IrBa2O4 (I4/mmm), isolated Al impurity; r²SCAN (remark: it replaces Ir; with a chemical potential of -0.37 eV for the replaced atom); heat of solution from its element: -6.74 eV